compound & symmetry & system & functional & remark & result \\
\hline
rhombohedral Zr2Hf3Ir & R-3m & on the lattice of Zr2Ti3Ir & rSCAN & - & electronic density of states near the Fermi level (within about 0.2 eV) 0.743 states/eV per atom \\
Mo2VSi3 & Amm2 & - & r²SCAN & - & electronic density of states near the Fermi level (within about 0.2 eV) 0.514 states/eV per atom \\
hexagonal HfPdGe & P63mc & - & GGA-PBEsol & - & electronic density of states near the Fermi level (within about 0.2 eV) 0.265 states/eV per atom; isotropic shear modulus μ (Hill approximation) 65.40 GPa; Young's modulus E in the Hill approximation 171.6 GPa; elastic tensor component C11 259.4 GPa; elastic tensor component C12 147.1 GPa; elastic tensor component C13 94.43 GPa \\
trigonal Y3Sb2S & P-3m1 & - & GGA-PBEsol & - & electronic density of states near the Fermi level (within about 0.2 eV) 0.287 states/eV per atom; isotropic shear modulus μ (Hill approximation) 43.88 GPa; Young's modulus E in the Hill approximation 110.0 GPa; elastic tensor component C11 125.1 GPa; elastic tensor component C12 38.09 GPa; elastic tensor component C13 56.85 GPa \\
trigonal Sb2AlP2As & P-3m1 & - & LDA & - & electronic density of states near the Fermi level (within about 0.2 eV) 0.384 states/eV per atom \\
tetragonal ScHfS & P4/nmm & - & SOGGA11 & - & electronic density of states near the Fermi level (within about 0.2 eV) 0.533 states/eV per atom \\
tetragonal Zr2MoPd & P4/mmm & - & revTPSS & - & electronic density of states near the Fermi level (within about 0.2 eV) 0.655 states/eV per atom; average Fermi velocity 3.697 10⁵ m/s \\
monoclinic Ta2W2Ru & C2/m & - & MS-B86bl & - & electronic density of states near the Fermi level (within about 0.2 eV) 0.705 states/eV per atom \\
beta-Sn & I41/amd & +1% uniaxial strain along [001] & GGA-PBEsol & - & electronic density of states near the Fermi level (within about 0.2 eV) 0.469 states/eV per atom; average Fermi velocity 12.66 10⁵ m/s; strain energy 0.535 meV per atom; uniaxial stress σ (positive in tension) 0.725 GPa \\
tetragonal HfRuN & P4/nmm & - & LDA & - & electronic density of states near the Fermi level (within about 0.2 eV) 0.703 states/eV per atom \\
hexagonal Ni3In2Sn & P6/mmm & - & SCAN+rVV10 & - & electronic density of states near the Fermi level (within about 0.2 eV) 0.516 states/eV per atom \\
cubic Pd4SnBi & F-43m & - & r2SCAN-L & - & electronic density of states near the Fermi level (within about 0.2 eV) 1.028 states/eV per atom \\
Ba2MnZn2As2O2 & I4/mmm & +1% biaxial strain in the (001) plane, other dimensions held & HSE & - & electronic density of states near the Fermi level (within about 0.2 eV) 0.029 states/eV per atom; spin polarisation of the electronic states near the Fermi level 54.14 %; largest single-site spin moment (m_max) 4.338 μ_B; strain energy 2.401 meV per atom; average in-plane normal stress (+ tensile, − compressive) 1.913 GPa \\
orthorhombic Au2Cd & Immm & - & GGA-PBEsol & - & electronic density of states near the Fermi level (within about 0.2 eV) 0.295 states/eV per atom; average Fermi velocity 12.81 10⁵ m/s; isotropic shear modulus μ (Hill approximation) 24.13 GPa; Young's modulus E in the Hill approximation 68.34 GPa; Hill-averaged Poisson ratio 0.416; longitudinal acoustic velocity (polycrystalline average) 3.263 km/s \\
CrTaF6 & Fm-3m & - & r²SCAN & doubtful: two programs disagree under PBEsol & electronic density of states near the Fermi level (within about 0.2 eV) 1.201 states/eV per atom; spin polarisation of the electronic states near the Fermi level 99.84 % \\
monoclinic ordered Nb0.4Ta0.6 & C2/m & - & GGA-PBEsol & - & electronic density of states near the Fermi level (within about 0.2 eV) 1.409 states/eV per atom \\
tetragonal CoAu3 & P4/mmm & - & r²SCAN & not the ground state & electronic density of states near the Fermi level (within about 0.2 eV) 0.340 states/eV per atom; spin polarisation of the electronic states near the Fermi level -18.72 %; largest single-site spin moment (m_max) 2.175 μ_B \\
tetragonal Ca2AuMg & P4/mmm & - & WC & - & electronic density of states near the Fermi level (within about 0.2 eV) 0.823 states/eV per atom; average Fermi velocity 4.724 10⁵ m/s \\
tetragonal ordered In0.5Al0.5Sn & P4/mmm & - & LDA & - & electronic density of states near the Fermi level (within about 0.2 eV) 0.445 states/eV per atom; average Fermi velocity 11.49 10⁵ m/s \\
CaPtCN & P4/nmm & on the lattice of CaNiCN & LDA & - & electronic density of states near the Fermi level (within about 0.2 eV) 0.181 states/eV per atom \\
hexagonal WC & P-6m2 & - & r²SCAN & - & electronic density of states near the Fermi level (within about 0.2 eV) 0.132 states/eV per atom \\
Hf3S5Te & P3m1 & - & rev-vdW-DF2 & - & electronic density of states near the Fermi level (within about 0.2 eV) 0.214 states/eV per atom \\
Mo2NiSi2 & P4/mbm & - & r2SCAN+rVV10 & - & electronic density of states near the Fermi level (within about 0.2 eV) 0.526 states/eV per atom \\
rhombohedral V2CuC & R-3m & on the lattice of V2RhC & r²SCAN & - & electronic density of states near the Fermi level (within about 0.2 eV) 0.737 states/eV per atom; average Fermi velocity 2.907 10⁵ m/s; orientationally averaged unscreened plasma frequency 4.147 eV; Drude plasma frequency for light polarized in the basal plane 4.150 eV; unscreened plasma frequency along c 4.139 eV; (ρλ)_avg over directions 9.679 10⁻¹⁶ Ω m² \\